Calculated properties

cubic indium(III) phosphide (F$\bar{4}$3m), (001)[110] shear loading, all other σ$_{ij}$ = 0 / DFT-r2SCAN / interatomic distance of the most elongated In-P neighbor pair at 17.5% applied shear strain: 2.650 Å / interatomic distance of the most elongated In-P neighbor pair at 21% applied shear strain: 2.676 Å / interatomic distance of the most elongated In-P neighbor pair at 24.5% applied shear strain: 2.706 Å / interatomic distance of the most elongated In-P neighbor pair at 28% applied shear strain: 2.740 Å / interatomic distance of the most elongated In-P neighbor pair at 31.5% applied shear strain: 2.787 Å / interatomic distance of the most elongated In-P neighbor pair at 35% applied shear strain: 2.833 Å